Computed values

(010)-oriented Sr$_{2}$Pd$_{2}$Cd surface (#71); r2SCAN; electron work function 2.9 eV
(111)-oriented L12 HfPt$_{3}$ surface (#221); r2SCAN; electron work function 5.2 eV
(100)-oriented DyThAsS$_{2}$ surface (#62); r2SCAN; electron work function 4.1 eV
(001)-oriented CeBe$_{2}$N$_{2}$ surface (#139); r2SCAN; electron work function 3.3 eV
(111)-oriented LuGe surface (#63); PBE; electron work function 3.9 eV
(001)-oriented Ba$_{2}$Sc$_{3}$Rh$_{9}$ surface (#71); r2SCAN; electron work function 1.8 eV
Hf2N (P-3m1), (01-12) surface; r2SCAN; electron work function 3.0 eV
(210)-oriented B2 OsSi surface; r2SCAN; electron work function 4.8 eV
(01$\bar{1}$2)-oriented BaNi$_{12}$Be$_{6}$ surface (#166), spin-restricted; r2SCAN; electron work function 4.2 eV
(101)-oriented SrPtAl surface (#62); r2SCAN; electron work function 2.6 eV
BaSrCu8 (Cmcm), (010) surface; PBE; electron work function 2.3 eV
ZrTa4Si4 (P21), (10-1) surface; r2SCAN+rVV10; electron work function 4.3 eV